Calculated properties

Formula; Space group; Case; Functional; Calculated minimum direct band gap [eV]
ordered AlAs0.5Sb0.5; R3m, #160; (10-10) plane strained biaxially by +0.8%; PBE0@PBE; 1.610
BiSbTe3; -; 2D sheet; LDA; 0.993
ordered Cd0.25Zn0.75S0.5Te0.5; Cmm2, #35; -; HSE06@PBE; 1.495
Mo2SeTe3; P3m1; +2% uniaxial strain along [11-20]; HSE06@PBE; 1.361